DFT results

| formula | symmetry | system | method | remark | Fermi-contact hyperfine coupling a for silicon-29 [MHz] | anisotropic HF interaction constant b for ²⁹Si (defined by A∥ = a + 2b) [MHz] |
|---|---|---|---|---|---|---|
| Si | - | Ge_Si–Co_i center, charge +1, spin 1, about C2v symmetry, nucleus: Si with 4 Si at 2.36 to 2.39 Å and 1 Co at 2.73 Å, 2.73 Å from the atom with the most spin | r²SCAN on HSE06 geometries | the isotropic part lacks core polarization | -6.82 | 1.00 |
| 4H-SiC | P63mc, hexagonal | Ti_Si–V_Si center, 4H polytype, charge -2, spin 1, on the hexagonal site of Si and the quasi-cubic site of Si, about Cs symmetry, nucleus: Si with 4 C at 1.84 to 1.90 Å, 3.7 Å from the atom with the most spin, mean of 2 alike | DD-PBE0 on HSE06 geometries | the isotropic part lacks core polarization | 10.5 | -0.43 |
| alpha-quartz SiO2 | P3221, trigonal | Fe_Si, charge 0, spin 2, about C2 symmetry, nucleus: Si with 4 O at 1.61 to 1.62 Å, 3.13 Å from the atom with the most spin, mean of 2 alike | r²SCAN on HSE06 geometries | the isotropic part lacks core polarization | -6.97 | -0.92 |
| beta-Si3N4 | P63/m, hexagonal | Al_Si–H_i center, charge -1, spin 1/2, about Cs symmetry, nucleus: Si with 4 N at 1.70 to 1.75 Å, 3.0 Å from the atom with the most spin, mean of 2 alike | DD-PBE0 on HSE06 geometries | this charge is never the stable one; the isotropic part lacks core polarization | 1.26 | -0.63 |